wurtzite-structure AlN containing 4.17 at.% calcium and 2.08 at.% vanadium relative to total cations, no applied stress, one quasirandom Al45Ca2VN48 supercell, single-domain homogeneous reversal by way of the h-BN-type structure; r²SCAN+rVV10; mean travel of the anions relative to the cations 1.174 Å; effective charge of an anion over its travel -2.98 e
Ca,Mo-codoped polar orthorhombic ZrO2 (Pca2₁) with 3.12% Ca and 3.12% Mo on the cation sites, zero pressure, single Zr30CaMoO64 SQS realization, uniform (no nucleation or domain walls) switching via Pbcm with through-plane O displacement past the cations; r²SCAN+rVV10; mean travel of the anions relative to the cations 0.707 Å; effective charge of an anion over its travel -2.02 e
charge-compensated Mo-doped polar orthorhombic ZrO2 (Pca2_1) with Mo on 12.5% and vacancies on 6.25% of the cation sites, fully relaxed, one Zr26Mo4O64 SQS, uniform switching through the tetragonal P4_2/nmc structure; r²SCAN+rVV10 (remark: the tetragonal structure is distorted); mean travel of the anions relative to the cations 0.443 Å; effective charge of an anion over its travel -1.98 e
polar orthorhombic (Pca21) ZrO2 with Al on 3.12% of the cation sites, Ga on 3.12% of the cation sites and compensating vacancies on 1.56% of the O sites, stress-free, one quasi-random Zr30AlGaO63 cell, uniform polarization reversal with the polar and spacer layers swapping roles; r²SCAN+rVV10; mean travel of the anions relative to the cations 0.437 Å; effective charge of an anion over its travel -1.98 e
polar orthorhombic (Pca21) HfO2 with Y on 6.25% of the cation sites and Nb on 6.25% of the cation sites, stress-free, one quasi-random Hf28Y2Nb2O64 cell, uniform polarization reversal with the polar and spacer layers swapping roles; r²SCAN+rVV10; mean travel of the anions relative to the cations 0.572 Å; effective charge of an anion over its travel -1.96 e
Y,Nb-codoped polar orthorhombic ZrO2 (Pca2₁) with 6.25% Y and 6.25% Nb on the cation sites, uniform switching with polar-spacer interchange, (001) film, ε_biax = -2%, one quasirandom Zr28Y2Nb2O64 cell; r²SCAN+rVV10; mean travel of the anions relative to the cations 0.608 Å; effective charge of an anion over its travel -2.05 e
polar orthorhombic (Pca21) Hf0.5Zr0.5O2, (001) film at -3% biaxial strain, one quasi-random Hf16Zr16O64 cell, uniform polarization reversal through the tetragonal structure; r²SCAN+rVV10; mean travel of the anions relative to the cations 0.622 Å; effective charge of an anion over its travel -2.06 e
polar orthorhombic (Pca21) HfO2 with Ce on 6.25% of the cation sites, (111) film at -3% biaxial strain, one quasi-random Hf30Ce2O64 cell, uniform polarization reversal through the tetragonal structure; r²SCAN+rVV10; mean travel of the anions relative to the cations 0.595 Å; effective charge of an anion over its travel -1.95 e
wurtzite GaN with La on 8.33% of the cation sites, stress-free, one quasi-random Ga44La4N48 cell, uniform polarization reversal through the layered hexagonal structure; r²SCAN+rVV10; mean travel of the anions relative to the cations 1.273 Å; effective charge of an anion over its travel -2.97 e
barium-doped ZrO2 in the polar Pca2_1 phase, Ba on 3.12% of cation sites with compensating V_O on 1.56% of O sites, +3% biaxially strained (111) film, disorder represented by a single Zr31BaO63 SQS, concerted polarization flip via Pbcm as the oxygens pass between cations from one side of their plane to the other; r²SCAN+rVV10; mean travel of the anions relative to the cations 0.803 Å; effective charge of an anion over its travel -2.03 e
Ti-doped polar orthorhombic HfO2 (Pca2₁) with Ti on 6.25% of cation sites, film orientation (001), biaxial strain -3%, one Hf30Ti2O64 SQS, switching path: uniform, via tetragonal; r²SCAN+rVV10 (remark: the tetragonal structure is no minimum here, so the path may pass by others); mean travel of the anions relative to the cations 0.623 Å; effective charge of an anion over its travel -2.06 e
polar orthorhombic (Pca21) HfO2 with Sr on 3.12% of the cation sites and compensating vacancies on 1.56% of the O sites, (001) film at +1% biaxial strain, one quasi-random Hf31SrO63 cell, uniform polarization reversal with the polar and spacer layers swapping roles; r²SCAN+rVV10; mean travel of the anions relative to the cations 0.520 Å; effective charge of an anion over its travel -1.91 e